DFT results

We ran DFT-LDA on RbGaPH (space group P3m1) and found that its calculated smallest direct gap is 1.343 eV.

We ran GW (G0W0 from PBEsol) on In2GaP2Sb (010) (space group Cm) (t_film = 4.2 Å) and found that its calculated smallest direct gap is 2.810 eV.